Compound & Case & Theory & Remark & Thermochemical threshold E$_{th}$(0 K) [eV] \\
\hline
gas-phase ion-pair formation e⁻ + Si(OH)3(OEt) → Si(OH)3⁻ + OEt⁺ (rearranged) + e⁻ & - & PBE0-D3(BJ)//ωB97X-D3(BJ) & not checked against measurements & 10.19 \\
gas-phase DEA channel AlCl3(PH3) + e⁻ → AlCl3⁻ + PH3 & - & PBE0-D3(BJ)//ωB97X-D3(BJ) & not checked against measurements & -0.58 \\
gas-phase dissociative electron attachment e⁻ + ZnH(iPr) → Zn(iPr)⁻ + H & - & r²SCAN-D4//ωB97X-D3(BJ) & not checked against measurements & 2.44 \\
gas-phase dissociative electron attachment e⁻ + V(iPr)Cl3 → VCl3 + iPr⁻ & - & B2GP-PLYP-D3(BJ)//ωB97X-D3(BJ) & not checked against measurements; spin-contaminated & 1.88 \\
gas-phase dissociative electron attachment e⁻ + LuMe3 → LuMe2 + CH3⁻ & - & PBE0-D3(BJ)//ωB97X-D3(BJ) & not checked against measurements & 2.78 \\
gas-phase ion-pair formation e⁻ + Ge(iPr)Cl3 → Ge(iPr)Cl2⁺ + Cl⁻ + e⁻ & - & B2GP-PLYP-D3(BJ)//ωB97X-D3(BJ) & not checked against measurements & 7.90 \\
gas-phase dissociative ionization e⁻ + Si(iBu)Cl3 → SiCl3⁺ + iBu + 2 e⁻ & - & B2GP-PLYP-D3(BJ)//ωB97X-D3(BJ) & not checked against measurements & 11.68 \\
gas-phase dissociative electron attachment e⁻ + CF2=CH → CF2 + CH⁻ & parent molecule: 2,2-difluorovinyl radical & B2GP-PLYP-D3(BJ)//ωB97X-D3(BJ) & not checked against measurements & 3.75 \\
gas-phase dissociative ionization e⁻ + BMe3(NH3) → BMe2(NH3)⁺ + CH3 + 2 e⁻ & - & B2GP-PLYP-D3(BJ)//ωB97X-D3(BJ) & not checked against measurements & 8.56 \\
H⁻ + TiH$_{2}$Cl⁺ (rearranged) ion-pair channel of gas-phase TiH$_{3}$Cl under electron impact & - & B2GP-PLYP-D3(BJ)//ωB97X-D3(BJ) & not checked against measurements & 9.11 \\
the gas-phase dissociative ionization e⁻ + HfCpCl2 → HfCl2⁺ + Cp + 2 e⁻ & - & r²SCAN-D4//ωB97X-D3(BJ) & not checked against measurements & 12.03 \\
gas-phase ion-pair formation e⁻ + BMe2Br → BMe2⁺ + Br⁻ + e⁻ & - & CCSD(T)//ωB97X-D3(BJ) & not checked against measurements & 7.34 \\
gas-phase dissociative ionization e⁻ + TiMe3 → TiMe2⁺ + CH3 + 2 e⁻ & - & r²SCAN-D4//ωB97X-D3(BJ) & not checked against measurements & 9.34 \\
electron-attachment-induced cleavage of vapor-phase CH$_{2}$Br$_{2}$ into neutral CH$_{2}$Br and the atomic bromine anion & - & B2GP-PLYP-D3(BJ)//ωB97X-D3(BJ) & not checked against measurements & -0.55 \\
gas-phase dissociative ionization e⁻ + SnH2Ph → SnHPh⁺ + H + 2 e⁻ & - & CCSD(T)//ωB97X-D3(BJ) & not checked against measurements & 9.83 \\
gas-phase dissociative ionization e⁻ + HfF4(NCMe) → HfF4 + MeCN⁺ + 2 e⁻ & NCMe: acetonitrile & B2GP-PLYP-D3(BJ)//ωB97X-D3(BJ) & not checked against measurements & 12.93 \\